DFT results

L12 AlNi₃, on the lattice of MnNi3 / PBE / net magnetization: 0.14 μB per atom; vs experimental value: unstrained AlNi3 (L12, Pm-3m): saturation moment per atom = 0.0575 μB
ordered Sn₀.₅Ge₀.₅N in Ima2 / PBE / a: 5.708 Å / lattice parameter b: 7.811 Å / c-axis lattice parameter: 5.154 Å / calculated density: 6.340 g cm⁻³ / average distance from each atom to its closest neighbor: 1.975 Å / shortest Ge–X distance (X in the first shell): 1.845 Å
GeSn5 in I-4m2, at 1 GPa / GFN1-xTB (tight binding) / mean atomic volume: 31.6 A^3/atom
Ca₄Al₂Mn₂O₁₁ in P4/mmm / r²SCAN (remark: not the ground state; doubtful: it includes the strain energy of another functional's geometry) / formation energy: -2.85 eV per atom
KBiHf₂O₆ in Amm2 / PBE / calculated E_g: 3.47 eV
Ba₂SnNbO₆ in P4/mmm / SevenNet-l3i5 (machine-learned potential) / isotropic shear modulus μ (Hill approximation): 72.73 GPa / VRH-averaged elastic modulus E: 179.9 GPa / single-crystal elastic constant C11: 211.3 GPa / single-crystal elastic constant C12: 71.32 GPa / single-crystal elastic constant C13: 54.23 GPa / single-crystal elastic constant C33: 242.6 GPa
In₂Al₂P₃Sb in Amm2 / vdW-DF-cx / mean atomic volume: 25.4 A^3/atom
Li₄ZrS₃O in Cmc2₁, +0.8% uniaxial strain along [100] / PET-MAD-S 1.6 (machine-learned potential) / strain-induced change in total energy: 0.178 meV per atom / uniaxial stress (tension positive): 0.417 GPa
Mg4GeSiO8 in P3m1 / mBJ / calculated minimum direct band gap: 6.157 eV
CuGaW₂O₈ in P2, -3% biaxial strain in the (001) plane / PET-MAD-S 1.6+D3(BJ) (machine-learned potential) / mean atomic volume: 10.2 A^3/atom
Co₃NiSi₄ in R3, +1.5% biaxial strain in the (0001) plane / PBE / mean atomic volume: 11.2 A^3/atom
K₂AgFeF₆ in Fm-3m, +2% uniaxial strain along [111] / LDA+U (remark: not the ground state) / largest local magnetic moment (spin contribution): 4.344 μ_B / strain-induced change in total energy: 0.146 meV per atom / uniaxial stress (tension positive): 0.160 GPa